Computed values

Sr₄PdPt₂ (space group Cm)
functional: r2SCAN meta-GGA
plasma energy: 1.65 eV
rms Fermi velocity ⟨v_F²⟩^(1/2): 2.86 ×10⁵ m/s
product of electrical resistivity ρ and carrier mean free path λ: 57.7 ×10⁻¹⁶ Ω m²
minimum unscreened plasma frequency: 1.45 eV
largest principal value of ωp: 1.89 eV
product of bulk resistivity and mean free path (ρ0λ) along the optimal axis: 41.6 ×10⁻¹⁶ Ω m²

Pd₆CuSn₂ (space group P4₂/mnm)
functional: r2SCAN meta-GGA
modulus of rigidity: 40.9 GPa
Young's modulus (Y): 113 GPa
Poisson ratio (ν): 0.39
mass density: 11.1 g/cm³
hydrostatic bulk modulus: 164 GPa
elastic anisotropy index Aᵁ: 1.0

Si3PH9 (space group P21/c)
functional: r2SCAN+rVV10
energy separation between the two highest valence bands: 0.00 eV

YSc₂As₃ (space group P3̄m1)
functional: r2SCAN meta-GGA
elastic modulus c11: 162 GPa
elastic modulus c12: 44.9 GPa
elastic modulus c13: 56.1 GPa
elastic modulus c33: 151 GPa
elastic modulus c44: 69.9 GPa
elastic modulus c14: 16.3 GPa